DFT results

Ta7W (space group P-4m2) / DFT-HSE06 (remark: doubtful: it includes the strain energy of another functional's geometry) / E_form 0.01 eV/atom
rhombohedral InSnSb (space group R3m) / DFT-r2SCAN / E_form 0.01 eV/atom
monoclinic Sc2Bi2Se4TeS (space group C2/m) / r2SCAN+rVV10 / E_form -1.08 eV/atom
trigonal ZrNbCN (space group P3m1) / DFT-PBEsol / E_form -1.02 eV/atom
AgInS2O8 (space group C2/m) / GAM / E_form -1.24 eV/atom
TeSeF (space group P-1), sheet, 1 layer / rVV10 / E_form -0.72 eV/atom
Sr2Au3Al6 (space group P-62m) / vdW-DF2 (remark: doubtful: it includes the strain energy of another functional's geometry) / E_form -0.57 eV/atom
Y4Co4InGa (space group P4/m) / DFT-PBEsol / E_form -0.31 eV/atom
tetragonal TaNi2AlGe2 (space group I4mm) / DFT-r2SCAN / E_form -0.15 eV/atom
cubic MgRh2In (space group Fm-3m) / DFT-PBEsol / E_form -0.52 eV/atom
tetragonal YbMn2Ge2 (space group I4/mmm) / DFT-PBEsol / E_form -0.43 eV/atom
Li3Nb2VCo3Al3 (space group Cc) / r2SCAN+rVV10 / E_form -0.13 eV/atom